DFT results

Calculations on Li3CuS2 (Ibam) with r²SCAN yield a shortest Cu–S bond length of 2.15 Å and a shortest Li–S bond length of 2.44 Å.

Calculations on monoclinic AcSbBr₆ (C2/m) with r2SCAN+rVV10 yield a shortest Sb–Br bond length of 2.79 Å and a shortest Ac–Br bond length of 3.00 Å.

With r²SCAN, we obtain for rhombohedral Ni₂IrPd (R3̄m) a shortest Ni–Ir bond length of 2.57 Å and a shortest Ni–Pd bond length of 2.62 Å.

Calculations on Ba3Br5Cl (C2/c) with r2SCAN+rVV10 yield a shortest Ba–Cl bond length of 3.23 Å and a shortest Ba–Br bond length of 3.26 Å.

With r²SCAN, we obtain for tetragonal Y₃VPd₁₂ (P4/mmm) a shortest Pd–Pd bond length of 2.72 Å, a shortest V–Pd bond length of 2.72 Å and a shortest Y–Pd bond length of 2.86 Å.

Calculations on monoclinic WIr₂Pt₄ (C2/m) with r²SCAN yield a shortest Ir–Ir bond length of 2.67 Å, a shortest Ir–Pt bond length of 2.68 Å, a shortest Pt–Pt bond length of 2.72 Å and a shortest W–Ir bond length of 2.72 Å.

Calculations on hexagonal TmNi₃Ga₂ (P6/mmm) with r²SCAN yield a shortest Ni–Ga bond length of 2.41 Å, a shortest Ni–Ni bond length of 2.45 Å, a shortest Tm–Ni bond length of 2.72 Å and a shortest Tm–Ga bond length of 3.00 Å.

Calculations on hexagonal RbAmS₂ (P6₃/mmc) with r2SCAN+rVV10 yield a shortest Am–S bond length of 2.81 Å and a shortest Rb–S bond length of 3.33 Å.

Calculations on monoclinic FrGdW₂O₈ (C2/c) with r2SCAN+U yield a shortest W–O bond length of 1.78 Å, a shortest Gd–O bond length of 2.35 Å and a shortest Fr–O bond length of 2.99 Å.

Calculations on monoclinic Y₂CrTiO₆ (P2₁/c) with r2SCAN+U yield a shortest Cr–O bond length of 1.98 Å, a shortest Ti–O bond length of 2.00 Å and a shortest Y–O bond length of 2.24 Å.

With r2SCAN+rVV10, we obtain for triclinic C₁₁H₁₇Br₂InN₄OS (P1̄) a shortest N–In bond length of 2.25 Å and a shortest In–Br bond length of 2.55 Å.

Calculations on orthorhombic V₂Ni₃Ga (Cmmm) with r²SCAN yield a shortest V–Ni bond length of 2.49 Å and a shortest Ni–Ga bond length of 2.54 Å.

Calculations on orthorhombic LaIr₅P₂ (Immm) with r²SCAN yield a shortest Ir–P bond length of 2.26 Å and a shortest La–P bond length of 3.12 Å.

With r2SCAN+U+rVV10, we obtain for C6H12CaMnO12 (C2/c) a shortest H–O bond length of 0.97 Å, a shortest H–C bond length of 1.09 Å, a shortest C–O bond length of 1.25 Å, a shortest Mn–O bond length of 2.14 Å and a shortest Ca–O bond length of 2.38 Å.

With r²SCAN, we obtain for NaCa2ReO6 (P21/c) a shortest Re–O bond length of 1.87 Å, a shortest Na–O bond length of 2.28 Å and a shortest Ca–O bond length of 2.30 Å.

With r²SCAN, we obtain for orthorhombic MnScInS₃ (Pnma) a shortest Mn–S bond length of 2.38 Å, a shortest Sc–S bond length of 2.53 Å and a shortest In–S bond length of 2.69 Å.

Calculations on monoclinic C₁₂H₁₄CaN₄O₈ (C2/c) with r2SCAN+rVV10 yield a shortest O–H bond length of 0.99 Å, a shortest C–H bond length of 1.08 Å, a shortest O–N bond length of 1.25 Å, a shortest C–N bond length of 1.34 Å and a shortest Ca–O bond length of 2.35 Å.

With r2SCAN+U, we obtain for tetragonal Li₂MnSnO₄ (I4̄m2) a shortest Sn–O bond length of 2.02 Å, a shortest Li–O bond length of 2.10 Å and a shortest Mn–O bond length of 2.13 Å.

With r2SCAN+rVV10, we obtain for trigonal RbTlTeCl₆ (P3̄1c) a shortest Te–Cl bond length of 2.56 Å, a shortest Tl–Cl bond length of 3.16 Å and a shortest Rb–Cl bond length of 3.28 Å.

With r²SCAN, we obtain for BaLa2Cu6 (P6/mmm) a shortest Cu–Cu bond length of 2.42 Å, a shortest La–Cu bond length of 3.19 Å and a shortest Ba–Cu bond length of 3.24 Å.

With r2SCAN+rVV10, we obtain for monoclinic LiInSnCl₄ (P2₁/m) a shortest Li–Cl bond length of 2.28 Å, a shortest Sn–Cl bond length of 2.53 Å and a shortest In–Cl bond length of 2.80 Å.

Calculations on monoclinic K₂MgPuCl₆ (P2₁/c) with r2SCAN+U yield a shortest Mg–Cl bond length of 2.51 Å, a shortest Pu–Cl bond length of 2.86 Å and a shortest K–Cl bond length of 3.14 Å.

With r²SCAN, we obtain for Ca3ZnAl4O10 (Pca21) a shortest Al–O bond length of 1.73 Å, a shortest Zn–O bond length of 1.90 Å and a shortest Ca–O bond length of 2.31 Å.

With r²SCAN, we obtain for rhombohedral Cu₂ZnIrO₆ (R3) a shortest Ir–O bond length of 1.95 Å, a shortest Cu–O bond length of 1.97 Å and a shortest Zn–O bond length of 1.98 Å.